At the r2SCAN+rVV10 level, the reaction N-H* + MoCl5 → N-MoCl4* + HCl at a full inhibitor layer of 1,2,4-triazole (bound by triazole + NH2* → C2H2N3* + NH3; 3.4 per nm²) on amorphous Si3N4 with 4.3 NH2 and 4.3 NH per nm² (1.16 nm² cell) (remark: not checked against measurements; its edge-sharing tetrahedra may be unusually reactive; one patch of a glass that a learned potential made; the slab has a lower form) shows a ΔE‡ relative to the separated reactants of 1.43 eV, a ΔE‡ (from the adsorbed state) of 2.95 eV, a ΔE‡ shift of the TS level by the inhibitor (inhibited − uninhibited, best site on each) of 2.42 eV, an E(adsorbed products) − E(separated reactants) of 0.37 eV and an overall energy change of reaction from isolated reactants to isolated products of 0.13 eV. According to optB88-vdW//r2SCAN+rVV10, the reaction Mo(MeCp)(CO)2(NO) → O* + C8H7MoNO2* (Mo(MeCp)(CO)2(NO) = dicarbonyl(methylcyclopentadienyl)(nitrosyl)molybdenum) at a full inhibitor layer of acetylacetone (enol) (bound by Hacac → C5H7O2* + ½ H2; 3.4 per nm²) on bare TiN(100) slab (A = 1.78 nm² per cell) (remark: not checked against measurements) has a ΔE‡ relative to the separated reactants of 1.19 eV and a ΔE‡ shift of the TS level by the inhibitor (inhibited − uninhibited, best site on each) of 3.30 eV. According to rev-vdW-DF2//r2SCAN+rVV10, the reaction [C4H9S]* + Hf(NO3)4 → NO3* + [C4H9S]Hf(NO3)3 at a full inhibitor layer of butanethiol (bound by BuSH → C4H9S* + ½ H2; 6.1 per nm²) on pristine Cu(111) (A = 1.48 nm² per cell) (remark: not checked against measurements; a surface atom is drawn up, over an unknown barrier; an inhibitor lifts off the surface, over an unknown barrier; includes a rearrangement of the surface; the top may be a constrained point on the way into the layer) has a ΔE‡ relative to the separated reactants of 2.22 eV. According to r2SCAN+rVV10, the reaction [CH3O3S]* + Hf(NMe2)4 → NMe2* + [CH3O3S]Hf(NMe2)3* (Hf(NMe2)4 = tetrakis(dimethylamido)hafnium) at a full inhibitor layer of methanesulfonic acid (bound by MeSO3H → CH3SO3* + ½ H2; 6.1 per nm²), less one molecule per cell, on pristine W(110) (A = 1.48 nm² per cell) (remark: not checked against measurements; a lower path may exist; an unconfirmed saddle) has a ΔE‡ relative to the separated reactants of 1.27 eV. According to rev-vdW-DF2//r2SCAN+rVV10, the reaction O-H* + MoCp2H2 → O-MoH(C5H5)2* + H2 (MoCp2H2 = bis(cyclopentadienyl)dihydridomolybdenum) at a full inhibitor layer of (dimethylamino)trimethylsilane (bound by SiMe3(NMe2) + H* → SiC3H9* + C2H7N; 2.8 per nm²), less one molecule per cell, on amorphous SiO2 with 4.1 OH per nm² (1.45 nm² cell) (remark: not checked against measurements; a spectator ligand has slipped on or left its metal; one patch of a glass that a learned potential made; the slab has a lower form) has a ΔE‡ relative to the separated reactants of 1.80 eV, a ΔE‡ (from the adsorbed state) of 2.47 eV and a ΔE‡ shift of the TS level by the inhibitor (inhibited − uninhibited, best site on each) of 1.59 eV. According to optB88-vdW//r2SCAN+rVV10, the reaction Ru(tmm)(CO)3 → Ru(tmm)(CO)2* + CO* (Ru(tmm)(CO)3 = tricarbonyl(trimethylenemethane)ruthenium) at a full inhibitor layer of 1-hexyne (bound by BuCCH → C6H9* + ½ H2; 6.3 per nm²) on pristine Ru(0001) (A = 1.57 nm² per cell) (remark: not checked against measurements; from a constrained structure, not a true saddle) has a ΔE‡ relative to the separated reactants of 7.37 eV, a ΔE‡ (from the adsorbed state) of 7.87 eV and a ΔE‡ shift of the TS level by the inhibitor (inhibited − uninhibited, best site on each) of 10.52 eV. According to rev-vdW-DF2//r2SCAN+rVV10, the reaction MoF6 → MoF5* + F* at a full inhibitor layer of acetic acid (bound by AcOH + OH* → C2H3O2* + H2O; 5.4 per nm²), less one molecule per cell, on OH-terminated amorphous Al2O3 (7.2 OH nm⁻²) (A = 1.11 nm² per cell) (remark: not checked against measurements; one patch of a glass that a learned potential made; the reference layer relaxed to a lower form; the slab has a lower form) has a ΔE‡ relative to the separated reactants of 1.27 eV, a ΔE‡ (from the adsorbed state) of 1.63 eV and a ΔE‡ shift of the TS level by the inhibitor (inhibited − uninhibited, best site on each) of 2.71 eV. According to optB88-vdW//r2SCAN+rVV10, the reaction [C4H4N]* + Hf(NMe2)4 → NMe2* + [C4H4N]Hf(NMe2)3 (Hf(NMe2)4 = tetrakis(dimethylamido)hafnium) at a full inhibitor layer of pyrrole (bound by pyrrole + OH* → C4H4N* + H2O; 3.3 per nm²), less one molecule per cell, on OH-terminated amorphous HfO2 (6.7 OH nm⁻²) (A = 1.19 nm² per cell) (remark: not checked against measurements; from a constrained structure, not a true saddle; one patch of a glass that a learned potential made; the products lie above the transition state) has a ΔE‡ relative to the separated reactants of -0.70 eV. According to r2SCAN+rVV10, the reaction [C4H10O3P]* + Mo(cht)(CO)3 → [C4H10O3P]Mo(cht)(CO)2* + CO (Mo(cht)(CO)3 = tricarbonyl(cycloheptatriene)molybdenum) at a full inhibitor layer of butylphosphonic acid (bound by BuPO3H2 → PC4H10O3* + ½ H2; 5.9 per nm²), less one molecule per cell, on pristine Mo(110) (A = 1.54 nm² per cell) (remark: not checked against measurements; a structure isn't fully relaxed; from a constrained structure, not a true saddle; the reference layer relaxed to a lower form) has a ΔE‡ relative to the separated reactants of 4.41 eV and a ΔE‡ (from the adsorbed state) of 4.99 eV.